Within a learned potential, on a structure that it relaxed and DFT didn't, Hf$_4$C$_3$N (space group R$\bar{3}$m) (partner: sapphire(0001)) is found to have a work of adhesion to sapphire(0001) by a learned potential, on a structure that it relaxed and DFT didn't of 1.23 J/m².